First-principles data

crystal, system, functional, result
"Si(100)-(2×1), with one H on each dimer atom", "reaction Si-H* + AlMe2(OiPr) → Si-Me* + AlHMe(OiPr) (ligand's swap with surface hydrogen), 1.18 nm² cell", r²SCAN+rVV10, new Si-C bond length in the product 1.88 Å
"4H-polytype SiC, (000-1) surface with bilayer steps, remaining dangling bonds terminated by H", "reaction SiCl2(g) + CH3* → CH2(SiHCl2)* (insertion in a surface bond) at a surface Si atom at a step's edge, a neighbouring Si bears H, 2.62 nm² cell", r²SCAN+rVV10, length of the newly formed Si-C bond in the product 1.84 Å; length of the newly formed Si-H bond in the product 1.47 Å